First-principles data

L12 LuPd3; DFT-LDA; mean magnitude of the group velocity on the Fermi surface 3.949 10⁵ m/s
CsCl-type TiFe, biaxially strained by +3.6% in the (001) plane, cell otherwise fixed; DFT-LDA; mean magnitude of the group velocity on the Fermi surface 3.856 10⁵ m/s